First-principles data

ZnInGaO4 in R3m, Sc on Zn's site, ordered model, charge +1, no free-carrier scattering, 1e20 defects/cm³
functional: PBEsol (partly with r²SCAN force constants) + T-matrix and Boltzmann transport
remark: the same calculation in r2SCAN missed its lab check on dopants that give free carriers; the real, disordered material conducts heat much less well
avg. phonon-defect scattering rate (ΔM only, f = 1.5 THz): 0.057 ns⁻¹

wurtzite ZnO in P63mc, Br on O's site, charge +1, no free-carrier scattering, 1e20 defects/cm³
functional: r²SCAN + T-matrix and Boltzmann transport
remark: this method missed its lab check on dopants that give free carriers
avg. phonon-defect scattering rate (ΔM only, f = 1.5 THz): 1.0 ns⁻¹
avg. phonon-defect scattering rate (ΔM only, f = 2 THz): 4.2 ns⁻¹
avg. phonon-defect scattering rate (ΔM only, f = 3 THz): 16 ns⁻¹
avg. phonon-defect scattering rate (ΔM only, f = 4 THz): 9.8 ns⁻¹